Computed values

We ran r2SCANh on Te substituting for Cl in Rb2AgCuBr4Cl2 in I4/mmm (1 in 8) and found that its largest spin moment on one atom is 0.330 μB.
We ran HSE06 on a neutral O vacancy in CuCr2O4 in Fd-3m (28-atom cell) (remark: doubtful) and found that its net spin moment of the cell is 22 μB and its largest spin moment on one atom is 3.023 μB.
We ran HSE06 on Te$_\text{i}^{×}$ in monoclinic Nb$_{3}$WSeTe$_{7}$ in Cm (36-atom host supercell) and found that its density of states within about 0.4 eV of the Fermi level is 0.468 states/eV per atom.
When trigonal NiCuAl$_{3}$ in P3m1 is calculated with r2SCAN, the formation energy is -0.46 eV per atom.